First-principles data

compound  space group  system  theory  remark  solution energy of W relative to bulk W and bulk Al [eV]
Al3Ru2  I4/mmm  point defect W_Al, the lowest of the inequivalent sites  r2SCAN  not checked against measurements  0.93